DFT results

| Crystal | Symmetry | Case | Theory | Remark | Net moment [μB per atom] | experiment |
|---|---|---|---|---|---|---|
| cubic intermetallic CoAg7 | Fm-3m | using the CoPd7 cell parameters | DFT (r2SCAN) | - | 0.25 | - |
| tetragonal lithium zirconium cobalt silicide LiZrCoSi | P42/mmc | - | DFT (r2SCAN) | - | 0.15 | - |
| Ti2CoCu | P4/mmm | on the lattice of Ti2CoAu | v2-sregTM | - | 0.21 | - |
| Ca2CrO3I | P4/nmm | on the lattice of Ca2CrO3Br | HSE12 | - | 0.43 | - |
| tetragonal intermetallic YZrCo2 | P4/mmm | - | rev-vdW-DF2+U | doubtful | 0.21 | - |
| trigonal tantalum osmium silver oxide TaOsAgO6 | P312 | (0001) in-plane biaxial strain of +1% | DFT (r2SCAN) | - | 0.22 | - |
| trigonal cesium scandium manganese iodide CsScMnI6 | P312 | (0001) in-plane biaxial strain of -1.5% | hybrid DFT (HSE06) | - | 0.56 | - |
| tetragonal intermetallic Co2Al3 | I4/mmm | under 4.5 GPa | DFT (LDA) | - | 0.09 | - |
| hexagonal Hf6MnAsP | P-6 | ferromagnetic order | DFT (LDA) | doubtful | 0.07 | - |
| μ-Nb6Co7 | R-3m | - | DFT (PBEsol) | - | 0.08 | - |
| trigonal intermetallic Ti3Co2Cu | P-3m1 | - | DFT (r2SCAN) | - | 0.15 | - |
| orthorhombic praseodymium bromide PrBr3 | Cmcm | - | TASK | - | 0.50 | - |
| orthorhombic palladium cobalt platinum germanide PdCo2PtGe2 | Amm2 | - | vdW-DF2 | - | 0.00 | - |
| orthorhombic intermetallic VFe2Pd6 | Fmmm | -3% strain along [001], no Poisson relaxation | DFT (r2SCAN) | doubtful | 0.62 | - |
| cubic intermetallic VPd3 | Pm-3m | - | r²SCAN-L | - | 0.34 | - |
| tetragonal uranium palladium silicide UPd2Si2 | I4/mmm | - | r²SCAN-L | - | 0.00 | - |
| FeCu3C6N6 | P-31m | -1.5% biaxial strain in the (11-20) plane | hybrid DFT (HSE06) | - | 0.06 | - |
| hexagonal gadolinium copper oxide GdCuO2 | P63/mmc | - | r²SCANh | - | 1.75 | - |
| orthorhombic tantalum niobium chromium nitride TaNb2Cr2N5 | Imm2 | - | DFT (PBEsol) | - | 0.46 | - |
| hexagonal intermetallic LaCo2Ga | P63/mmc | using the LaPd2Ga cell parameters | BEEF-vdW | - | 0.36 | - |
| tetragonal molybdenum manganese arsenide MoMnAs | P4/nmm | - | revTPSS | not the ground state | 1.12 | - |
| tetragonal cesium iron sulfide Cs3FeS4 | I4/mmm | - | SCAN+rVV10 | not the ground state | 0.62 | - |
| monoclinic vanadium cadmium bromide VCdBr4 | C2/m | up-up-down spin configuration | PBEsol+SOC | - | 0.17 | - |
| monoclinic niobium manganese telluride NbMn2Te6 | C2/m | - | r²SCAN+rVV10 | doubtful: it relaxed to a cell whose proportions differ from the given one's by over 8% | 0.81 | - |
| mu-Mo6Co7 | - | uniaxial [0001] strain of +0.8% | DFT (r2SCAN) | - | 0.90 | - |
| trigonal rhenium chloride ReCl6 | P-31m | (0001) in-plane biaxial strain of +2% | PBEsol+SOC | - | 0.11 | - |
| cubic intermetallic RhCo7 | Fm-3m | - | WC | - | 1.56 | - |
| rhombohedral lanthanum nickel vanadium oxide La2NiVO6 | R-3 | under 3 GPa | r²SCAN+rVV10 | - | 0.10 | - |
| tetragonal intermetallic TiNiCo2 | P4/mmm | - | PBEsol+SOC | - | 0.41 | - |
| tetragonal CrGeO4 | P-421m | - | TASK | - | 0.33 | - |
| hexagonal intermetallic Ni3Pt | P63/mmc | - | hybrid DFT (HSE06) | - | 0.80 | Ni0.75Pt0.25 (alloy): saturation moment per atom = 0.44 μB |
| tetragonal intermetallic FeRh4AuGa2 | P4/mmm | - | DFT (LDA) | - | 0.57 | - |